Calculated properties

clean Mo(110) surface, surface Mo atom (bonded to 10 Mo, and to S of the adsorbate; level with the adsorbate-free surface's top heavy atom) beside intact adsorbed SO2, at a coverage of 0.89/nm² / RPBE ΔSCF on r2SCAN+rVV10 geometries (remark: at best metastable, as a reacted form is lower) / Mo 3d5/2 BE (vs. EF, one-point calibration to experiment): 227.48 eV / Mo 3d5/2 CLS relative to the substrate component: -0.42 eV